{"formula": "Mg3TeO6 (magnesium orthotellurate)", "sg": "R3, no. 146", "case": "interstitial Mg (Mg_i)", "xc": "r2SCAN with HSE06 band edges", "remark": "further charges may be stable", "zero-phonon transition energy for hole capture by the q = 0 defect [eV]": 3.77, "E_rel (h⁺ capture at q = 0) [eV]": 1.17, "mean phonon energy ħω for hole capture at q = 0 [meV]": 68, "HR factor S, lower limit (h⁺ capture, charge state 0)": 17.3, "classical hole capture barrier (q = 0) [eV]": 1.44, "peak photon energy emitted if hole capture by the 0 charge state is radiative [eV]": 2.60}
{"formula": "Sr2MgGe2O7 melilite", "case": "F incorporated on the O sublattice (F_O), Wyckoff position 4e at (0.36, 0.86, 0.73)", "xc": "r2SCAN with HSE06 band edges", "zero-phonon transition energy for hole capture by the q = -1 defect [eV]": 3.80, "E_rel (h⁺ capture at q = -1) [eV]": 2.02, "peak photon energy emitted if hole capture by the -1 charge state is radiative [eV]": 1.78, "free-to-bound emission linewidth at 300 K (hole capture in charge state -1) [eV]": 0.82}
{"formula": "Cu10Te4S13", "sg": "Cm", "case": "interstitial Cu", "xc": "r2SCAN with HSE06 band edges", "zero-phonon transition energy for hole capture by the q = 0 defect [eV]": 0.98, "E_rel (h⁺ capture at q = 0) [eV]": 0.32, "mean phonon energy ħω for hole capture at q = 0 [meV]": 11, "HR factor S, lower limit (h⁺ capture, charge state 0)": 28.4, "classical hole capture barrier (q = 0) [eV]": 0.35, "peak photon energy emitted if hole capture by the 0 charge state is radiative [eV]": 0.67}
{"formula": "B2 Ca1 O6 Si1", "sg": "R-3, no. 148", "case": "Li incorporated on the Ca sublattice (Li_Ca)", "xc": "r2SCAN with HSE06 band edges", "remark": "further charges may be stable", "zero-phonon transition energy for electron capture by the q = 0 defect [eV]": 6.04, "reorganization energy for electron capture by the q = 0 defect [eV]": 1.52, "average phonon energy ⟨ħω⟩ for electron trapping at a defect of charge 0 [meV]": 100, "HR factor S, lower limit (e⁻ capture, charge state 0)": 15.2, "classical electron capture barrier ΔEb (initial charge 0) [eV]": 3.35, "luminescence peak if a centre of charge 0 captures an electron radiatively [eV]": 4.52}